Relaxed structures from a DFT study of the reaction SiH3N(CH3)2* → N(CH3)2* + SiH3* on Si-terminated CoSi2(111) precovered with 3.6 CO per nm²

They can include metastable forms and reference structures, such as a clean host or a free molecule. Learned potentials proposed many of the starting structures, and made any amorphous part.

A slab (C4Co36O4Si72), relaxed in rev-vdW-DF2 with the first 54 atoms held:
116
Lattice="11.3475 0 0 -5.6737 9.8272 0 0 0 27.5" pbc="T T F"
Si 0 2.184 6
Si 3.783 2.184 6
Si 7.565 2.184 6
Si -1.891 5.46 6
Si 1.891 5.46 6
Si 5.674 5.46 6
Si -3.782 8.735 6
Si 0 8.735 6
Si 3.783 8.735 6
Co 1.891 1.092 6.772
Co 5.674 1.092 6.772
Co 9.456 1.092 6.772
Co 0 4.368 6.772
Co 3.783 4.368 6.772
Co 7.565 4.368 6.772
Co -1.891 7.643 6.772
Co 1.891 7.643 6.772
Co 5.674 7.643 6.772
Si 0 0 7.544
Si 3.783 0 7.544
Si 7.565 0 7.544
Si -1.891 3.276 7.544
Si 1.891 3.276 7.544
Si 5.674 3.276 7.544
Si -3.783 6.552 7.544
Si 0 6.552 7.544
Si 3.783 6.552 7.544
Si 1.891 1.092 9.088
Si 5.674 1.092 9.088
Si 9.456 1.092 9.088
Si 0 4.368 9.088
Si 3.783 4.368 9.088
Si 7.565 4.368 9.088
Si -1.891 7.643 9.088
Si 1.891 7.643 9.088
Si 5.674 7.643 9.088
Co 0 0 9.861
Co 3.783 0 9.861
Co 7.565 0 9.861
Co -1.891 3.276 9.861
Co 1.891 3.276 9.861
Co 5.674 3.276 9.861
Co -3.783 6.552 9.861
Co 0 6.552 9.861
Co 3.783 6.552 9.861
Si 0 2.184 10.633
Si 3.783 2.184 10.633
Si 7.565 2.184 10.633
Si -1.891 5.46 10.633
Si 1.891 5.46 10.633
Si 5.674 5.46 10.633
Si -3.782 8.735 10.633
Si 0 8.735 10.633
Si 3.783 8.735 10.633
Si 3.757 0.02 12.178
Si 11.335 0.007 12.15
Si 1.884 3.263 12.178
Si 5.676 3.29 12.172
Si 9.428 3.272 12.167
Si 7.537 6.548 12.167
Si 0.004 6.566 12.182
Si 3.77 6.572 12.162
Si 1.89 9.826 12.162
Co -0.031 2.178 12.949
Co -1.905 5.463 12.908
Co 1.901 5.454 12.95
Co -3.815 8.732 12.947
Co 3.793 2.202 13
Co 7.553 2.166 12.996
Co 5.641 5.478 12.996
Co -0.013 8.765 12.95
Co 3.791 8.753 12.99
Si 1.874 1.098 13.695
Si 5.662 1.097 13.747
Si 9.445 1.098 13.721
Si -0.014 4.374 13.677
Si 3.768 4.377 13.748
Si 7.554 4.376 13.691
Si -1.907 7.65 13.677
Si 1.876 7.649 13.685
Si 5.659 7.654 13.723
Si -0.075 2.197 15.221
Si 1.86 5.443 15.23
Si -1.894 5.485 15.17
Si -3.832 8.704 15.221
Si -0.054 8.754 15.231
Si 3.769 2.2 15.291
Si 7.573 2.17 15.278
Si 5.642 5.514 15.279
Si 3.8 8.773 15.264
Co 1.862 1.102 16.006
Co -0.024 4.378 16.003
Co 7.543 4.383 16.003
Co -1.921 7.656 16.002
Co 1.863 7.654 15.993
Co 5.645 1.107 16.362
Co 9.422 1.102 16.372
Co 3.758 4.375 16.363
Co 5.641 7.654 16.369
Si 0.062 0.065 16.648
Si 5.74 3.34 16.623
Si -0.038 6.556 16.644
Si 3.66 6.608 16.628
Si 1.856 9.732 16.629
Si 1.765 3.235 16.652
Si -1.907 3.408 16.668
Si -3.7 6.512 16.67
Si -2.011 9.776 16.651
C 5.603 1.101 18.109
C 9.392 1.141 18.117
C 3.726 4.338 18.11
C 5.657 7.61 18.114
O 5.587 1.101 19.271
O 9.369 1.152 19.279
O 3.715 4.319 19.271
O 5.653 7.589 19.276
